First-principles data

SnZnO2 [P4mm] was studied in LDA (remark: without LO-TO splitting), where its highest Γ-point phonon frequency equals 548 1/cm.
Within GFN1-xTB (tight binding), SnSi4C2Ge3 [Cm] (-1% [001] uniaxial strain) is found to have an average DOS within approximately ±0.2 eV of the Fermi level of 0.028 states/eV per atom, an E_strain of 0.998 meV atom⁻¹ and a σ (uniaxial, tension positive) of -1.742 GPa.
In the lab, ZrS2 (P-3m1) shows a density of 3.78 g/cm³. ZrS2 [P21/c] was studied in PBEsol, where its density equals 4.328 g/cm³, its avg. NN distance r_NN equals 2.520 Å, its a equals 6.044 Å, its b equals 6.342 Å, its c-axis lattice parameter equals 6.303 Å and its β (conventional cell) equals 99.31 °.
Within MACE-MPA-0 (machine-learned potential), NiCu3 [I4/mmm] (remark: without LO-TO splitting) is found to have a highest Γ-point phonon frequency of 244 1/cm.
Within PBE, Nb2AsP [Imm2] is found to have an incompressibility of 174 GPa.
Within PBEsol, Sr2TiFeO6 [P4/mmm] is found to have a volume per atom of 11 Å³/atom.
SrPbZr2O6 [Pmm2] (+1.6% biaxial strain in the (010) plane, other dimensions held) was studied in MACE-MPA-0 (machine-learned potential), where its E_strain equals 6.576 meV atom⁻¹ and its half-trace of the in-plane stress tensor (compression negative) equals 4.112 GPa.
InGaSSe [Pm] (-0.75% [100] uniaxial strain) was studied in PBE+D3(BJ), where its computed energy gap equals 0.8 eV.
Cu2Hg2N [P4/mmm] was studied in PBEsol (remark: doubtful: it relaxed to a cell whose proportions differ from the given one's by over 8%), where its formation energy per atom equals 0.4 eV/atom.
Within optB88-vdW, Cs3Sr [Pm-3m] is found to have an incompressibility of 4 GPa.
Within PBE, TiVCu3Pb3 [P4mm] is found to have an average DOS within approximately ±0.2 eV of the Fermi level of 0.781 states/eV per atom, a spin polarisation near the Fermi level of 38.00 % and a maximum site-projected spin moment of 2.007 μB.
BaSrZr2O6 [Imm2] was studied in HSE06@PBE, where its computed energy gap equals 5.4 eV.
Hf3ZrO8 [P-4m2] was studied in BLYP (remark: doubtful), where its direction-averaged hole mass m_h (harmonic mean) equals 1.232 mₑ.
Within GFN1-xTB (tight binding), InGa2As3 [Imm2] is found to have a volume per atom of 24 Å³/atom.
Within PBEsol, Au3Bi [Pmmn] is found to have a volume per atom of 20 Å³/atom.
PdRuSi [P-62m] was studied in PET-OMat-S (machine-learned potential), where its single-crystal elastic constant C44 equals 107.5 GPa, its Poisson's ratio (Hill) equals 0.379, its longitudinal sound velocity v_l (polycrystalline) equals 5.424 km s⁻¹, its polycrystalline transverse sound velocity equals 2.394 km s⁻¹ and its elastic-constant Debye temperature T_D equals 332.5 K.